Simulation summary

NbWSe3Te (space group P3m1, no. 156), Bi dopant on a W site, 1/4 substitution; MACE-MPA-0 (machine-learned potential) (remark: doubtful: it includes the strain energy of another functional's geometry); ΔE_sub 2.77 eV
Ni5Cu (space group Cm, no. 8); GGA-PBEsol; net magnetization 0.48 μB per atom